Simulation summary

Crystal & System & Functional & Remark & Isotropic ¹⁷⁷Hf hyperfine coupling a [MHz] & Axial ¹⁷⁷Hf hyperfine coupling b (A∥ = a + 2b) [MHz] \\
\hline
m-HfO$_{2}$ & C$_\text{O}$–La$_\text{Hf}$, charge -2, spin 1/2, on the O site with 4 Hf at a mean 2.20 Å, about C1 symmetry, nucleus: Hf with 6 O at 2.09 to 2.26 Å and 1 C at 2.20 Å, 2.2 Å from the atom with the most spin & HSE & the isotropic part lacks core polarization & -22.1 & 0.85 \\